Simulation summary

compound & system & theory & remark & 200 °C forward rate constant, log10(k/s⁻¹) & 300 °C forward rate constant, log10(k/s⁻¹) & 400 °C forward rate constant, log10(k/s⁻¹) \\
\hline
dissociation step *RhCl(CO)$_2$ → *RhCl(CO) + *CO on Zn/Rh(111) with 15.9 Zn atoms per nm² already on the surface & periodic surface cell of 1.01 square nanometres & harmonic transition-state theory on RPBE//rev-vdW-DF2 & it may split as it lands; may be too fast, as any rise to the separated fragments isn't counted & 1.4 & 3.4 & 4.8 \\